Computed values

Within optB88-vdW, ordered Zn0.5Cd0.5Cl2 (P2221, orthorhombic) is found to have a hole effective mass (harmonic mean over directions) of 1.253 m0.
TiSi2C3 (P3m1, trigonal) was studied in DFT (PBEsol), where its hole effective mass (harmonic mean over directions) equals 0.745 m0, its modulus of rigidity (Hill average) equals 80.45 GPa, its Hill-averaged Young's modulus equals 212.8 GPa, its elastic stiffness constant C11 equals 391.2 GPa and its elastic stiffness constant C12 equals 114.2 GPa.
Y2InAlS6 (R3, rhombohedral) was studied in DFT (PBEsol), where its hole effective mass (harmonic mean over directions) equals 0.497 m0, its modulus of rigidity (Hill average) equals 21.91 GPa, its Hill-averaged Young's modulus equals 59.89 GPa, its elastic stiffness constant C11 equals 121.4 GPa and its elastic stiffness constant C12 equals 77.32 GPa.
LiSiNO (Pmmn, orthorhombic) was studied in BLYP (remark: doubtful), where its hole effective mass (harmonic mean over directions) equals 0.714 m0.
Within DFT (PBEsol), Cs2PdCl4 (P4/mmm, tetragonal) (remark: doubtful) is found to have a hole effective mass (harmonic mean over directions) of 4.542 m0.
Within DFT (r2SCAN), Pb5SSe3Te (I4mm) is found to have a hole effective mass (harmonic mean over directions) of 0.277 m0.
Within DFT (PBEsol), LaAs2O4Br (P4/mmm) is found to have a hole effective mass (harmonic mean over directions) of 0.976 m0.
BaTa2O6 (C2/m, monoclinic) was studied in DFT (LDA), where its hole effective mass (harmonic mean over directions) equals 1.152 m0.